Simulation summary

* monoclinic ZrO₂(001) hydroxylated to 7.5 bridged OH groups/nm², Ta atom (in C8H24N4Ta; bonded to 4 N, and to 2 O of the surface) of the adsorbed product of the step O-H* + Ta(NMe2)5 → O-Ta(NMe2)4* + HNMe2, coverage 0.93 per nm²: PBEsol ΔSCF on r2SCAN+rVV10 geometries (remark: not checked against measurements; the product may have lower forms; less sure for a transition metal in a compound) core-level Ta 4f7/2 binding-energy shift (relative to Ta bonded to 5 N in gaseous Ta(NMe2)5) 0.68 eV